Computed values

Q: What does DFT (PBE) give for the point defect Cu_Zn (site 1 of 2) in ZnO (P6₃mc) (25% Cu substitution) (remark: doubtful)?
A: The total magnetization of the cell is 0.480 μB and the largest local spin magnetic moment μ_spin is 0.283 μB.

Q: What does DFT (r2SCAN) give for the neutral point defect Vac_In (site 3 of 3) in In₃GaAl₂N₆ (P1) (24-atom host supercell)?
A: The total magnetization of the cell is 3.001 μB and the largest local spin magnetic moment μ_spin is 0.557 μB.

Task: estimate the DFT (LDA) result for a neutral Se vacancy (site 3 of 4) in Sn3PtSe8 (P-3m1) (36-atom cell) (remark: doubtful).
Answer: total magnetization of the cell 0.004 μB

Task: estimate the DFT (PBEsol) result for a neutral Si vacancy (site 3 of 3) in GeSi3O8 (Pmmm) (36-atom cell) (remark: doubtful: the moment doesn't fit the electron count, so bands are partly filled on this k-mesh).
Answer: total magnetization of the cell 3.377 μB and largest local spin magnetic moment μ_spin 0.490 μB

Task: estimate the DFT (PBEsol) result for the point defect P_S (site 2 of 3) in Mg₂Zn₄S₃Te₃ (P3m1) (1 out of 9) (remark: doubtful).
Answer: total magnetization of the cell 0.221 μB and largest local spin magnetic moment μ_spin 0.029 μB

Q: What does DFT (LDA) give for the point defect S_Cl (2-fold site) in ZrCl₄ (P1̄) (1 out of 24)?
A: The total magnetization of the cell is 1 μB and the largest local spin magnetic moment μ_spin is 0.401 μB.

Task: estimate the r2SCAN0 result for P substituting for S (site 1 of 2) in Al4TeSeS2 (P3m1) (1 in 8) (remark: doubtful).
Answer: total magnetization of the cell 1 μB

Task: estimate the DFT (r2SCAN) result for Ag substituting for Zn (site 3 of 3) in MgZn2O3 (Pmm2) (12.5% Ag).
Answer: total magnetization of the cell 1 μB and largest local spin magnetic moment μ_spin 0.278 μB

Q: What does DFT (PBE) give for the point defect S_I (next to 2 Cd) in ordered Cd₀.₅Mg₀.₅BrI (Pmm2) (1 out of 8) (remark: doubtful: the moment doesn't fit the electron count, so bands are partly filled on this k-mesh)?
A: The total magnetization of the cell is 0.870 μB and the largest local spin magnetic moment μ_spin is 0.376 μB.

Q: What does DFT (PBEsol) give for the point defect Cu_Zn (site 6 of 6) in 18R-ZnS (5.56% Cu substitution) (remark: doubtful)?
A: The total magnetization of the cell is 0.106 μB and the largest local spin magnetic moment μ_spin is 0.033 μB.

Q: What does DFT (LDA) give for the point defect Pb_Ga in ordered Ga₀.₅Al₁.₅O₃ (R3) (1 out of 4)?
A: The total magnetization of the cell is 0.992 μB and the largest local spin magnetic moment μ_spin is 0.460 μB.

Q: What does DFT (LDA) give for the point defect Sn_Al (site 2 of 3) in Ga₄Al₃As₇ (R3m) (1 out of 9) (remark: doubtful)?
A: The total magnetization of the cell is 0.000 μB and the largest local spin magnetic moment μ_spin is 0.000 μB.